According to RPBE, a single Mo adatom on the Si-terminated C11b MoSi2(101) surface (lowest-energy termination, no surface reconstruction) (remark: the same calculation in r2SCAN missed its lab check on pure metals' adatoms; this ideal face wouldn't be stable in equilibrium; may not be converged with the cell's size) has an E_a of diffusion ∥ [010], formation energy included, stoichiometric crystal at 300 °C of 2.81 eV.